First-principles data

compound  space group  functional  total magnetic moment per atom [μB per atom]
HfSnGeO<sub>6</sub>  Pna2<sub>1</sub>  r2SCAN  0.00
Cs2VSe3  C2/m  r2SCAN  0.00
HgAlSbTe  R3m  r2SCAN  0.00
ordered Bi<sub>3</sub>Sb<sub>1.5</sub>As<sub>0.5</sub>  R3m  HSE06+D3  0.00